First-principles data

Ag5Cu (P-3m1), Li dopant on a Cu site, 1-in-4 replacement by r2SCAN -> DOS within ~0.4 eV of EF 0.242 states/eV per atom
Cu3AsSe4 (I-42m), P dopant on a Se site, 1-in-16 replacement by r2SCAN -> DOS within ~0.4 eV of EF 0.354 states/eV per atom
Hf5Sn3 (P63/mcm) by optB88-vdW -> DOS within ~0.4 eV of EF 0.605 states/eV per atom
Zr2Ti3Ir (R-3m), Hf dopant on a Ti site, 1-in-12 replacement by r2SCAN -> DOS within ~0.4 eV of EF 1.097 states/eV per atom
RhCo4 (P-6m2), Ru substituting for Rh, 25% Ru by r2SCAN -> DOS within ~0.4 eV of EF 0.875 states/eV per atom, spin polarisation near the Fermi level -52.03 %, net spin magnetic moment per cell 31.07 μB, largest atomic spin magnetic moment 2.096 μB
VFeCoGa (F-43m) by WC -> DOS within ~0.4 eV of EF 0.858 states/eV per atom, spin polarisation near the Fermi level 45.50 %, largest atomic spin magnetic moment 0.552 μB
Nb3Te4 (P63/m) by LDA -> DOS within ~0.4 eV of EF 0.487 states/eV per atom
Ru4RhAl5 (P4/mmm), Fe dopant on a Ru site (site 1 of 2), 1-in-16 replacement by r2SCAN -> DOS within ~0.4 eV of EF 0.545 states/eV per atom, spin polarisation near the Fermi level -6.04 %, net spin magnetic moment per cell 3.495 μB, largest atomic spin magnetic moment 2.902 μB
Sr8ZnAg (Cmmm) by vdW-DF3-opt1 -> DOS within ~0.4 eV of EF 1.123 states/eV per atom
ZrTa3Nb4 (P4/mmm), neutral vacancy on the Ta sublattice (site 2 of 3), supercell of 32 atoms by r2SCAN -> DOS within ~0.4 eV of EF 1.229 states/eV per atom
YIr4B4 (P42/n), C dopant on a B site, 1-in-16 replacement by PBEsol -> DOS within ~0.4 eV of EF 0.304 states/eV per atom
Sc10Sn3Sb3 (P31m), In dopant on a Sb site, 1-in-9 replacement by mBEEF -> DOS within ~0.4 eV of EF 0.753 states/eV per atom
Mo2GeSi3 (P4mm), Pb substituting for Ge, 1 in 4 by r2SCAN -> DOS within ~0.4 eV of EF 0.133 states/eV per atom
Sc5S7 (C2/m), O dopant on a S site (site 4 of 4), 1-in-21 replacement by r2SCAN+D3(BJ)-ATM -> DOS within ~0.4 eV of EF 0.233 states/eV per atom
Ir4Al3Sn3 (P2/m) by r2SCAN+rVV10 -> DOS within ~0.4 eV of EF 0.278 states/eV per atom
MoFeIr6 (P4/mmm), Nb substituting for Mo, 1 in 4 by r2SCAN (remark: not the ground state) -> DOS within ~0.4 eV of EF 0.669 states/eV per atom, spin polarisation near the Fermi level 16.75 %, net spin magnetic moment per cell 15.81 μB, largest atomic spin magnetic moment 3.386 μB
alpha-Ti3C2Si by HSE06 -> DOS within ~0.4 eV of EF 0.247 states/eV per atom
MgY3Sc3Se8 (R-3m) by TM -> DOS within ~0.4 eV of EF 0.315 states/eV per atom
AuAg (P-6m2), Cd dopant on an Au site, doped with 12.5% cadmium by r2SCAN -> DOS within ~0.4 eV of EF 0.261 states/eV per atom
1T-TiTe2 (P-3m1), Ta substituting for Ti, 1 in 9 by HSE06+D3(BJ) -> DOS within ~0.4 eV of EF 0.338 states/eV per atom
Ti3C2As (P63/mmc), neutral vacancy on the C sublattice, supercell of 48 atoms by PBEsol -> DOS within ~0.4 eV of EF 0.456 states/eV per atom
AuInSn (C2/m) by PBEsol -> DOS within ~0.4 eV of EF 0.432 states/eV per atom, arithmetic mean of the Voigt and Reuss shear moduli 12.12 GPa, Hill Young's modulus EH 34.16 GPa, Poisson's ratio (Hill) 0.409, longitudinal sound speed in the polycrystalline material 2.828 km/s, polycrystalline shear wave velocity 1.108 km/s
MgGa3 (Pm-3m) by HSE06 (remark: doubtful) -> DOS within ~0.4 eV of EF 0.370 states/eV per atom
Ca5Zn3 (Fmmm) by r2SCAN -> DOS within ~0.4 eV of EF 0.813 states/eV per atom